- monoclinic HfO$_2$($\bar{1}$11) hydroxylated with 2.3 nm⁻² terminal OH and 2.3 nm⁻² bridging OH, one impact of a neutral 25 eV Ar atom, normal incidence, b = 0.89 Å and 1.97 Å to O atoms at 1.8 Å and 1.3 Å below the top respectively, T$_s$ = 0 K: r2SCAN+rVV10 on r2SCAN geometries (remark: not checked against measurements; one trajectory, not a mean; too near zero to tell its sign) net impact-induced energy change after slab relaxation, counting departed species at rest and taking the unimpacted slab plus free projectile as zero 0.19 eV
- Si(100)-(2×1), with one H on each dimer atom, after 3.4 exchanges per nm² of H for F, one impact of a neutral 25 eV Ar atom, incident along the normal, on a line that passes 1.44 Å from F 1.5 Å above the top and 1.75 Å from Si at the top, slab at 0 K: r2SCAN+rVV10 on r2SCAN geometries (remark: not checked against measurements; one trajectory, not a mean) net impact-induced energy change after slab relaxation, counting departed species at rest and taking the unimpacted slab plus free projectile as zero 2.10 eV
- clean β-Si$_3$N$_4$ (0001) surface after reconstruction, one impact of a neutral 5 eV O atom, normal incidence, aim offset 0.1 Å from the highest Si atom, miss distances 0.10 Å from Si 0.6 Å under the top and 1.66 Å from N at the top, slab 0 K: RPBE on r2SCAN geometries (remark: not checked against measurements; one trajectory, not a mean) ΔE$_{lasting}$ = E(relaxed slab with O) + E(whatever left it, at rest) − E(untouched slab) − E(free O) -3.34 eV
- α-cristobalite SiO$_2$(101) with 4.9 single silanols per nm², after adding 2.5 HF per nm², one impact of a neutral 50 eV Ar atom, perpendicular incidence, target point 0.1 Å from the highest Si, line 0.65 Å from F lying 0.4 Å above the top and 0.10 Å from Si lying 1.1 Å below the top, substrate at 0 K: PBEsol on r2SCAN geometries (remark: not checked against measurements; a longer run might end differently; an atom too slow to escape was removed all the same; one trajectory, not a mean) net impact-induced energy change after slab relaxation, counting departed species at rest and taking the unimpacted slab plus free projectile as zero 4.81 eV
- reconstructed a-Al$_2$O$_3$ surface with F, one impact of a neutral 50 eV Ar atom, normal incidence, aimed 0.1 Å from the highest atom (F), path passing 0.07 Å from F 1.3 Å above the top and 0.98 Å from Al at the top, slab at 0 K: r2SCAN (remark: not checked against measurements; one trajectory, not a mean; a learned potential made the glass) net impact-induced energy change after slab relaxation, counting departed species at rest and taking the unimpacted slab plus free projectile as zero 1.17 eV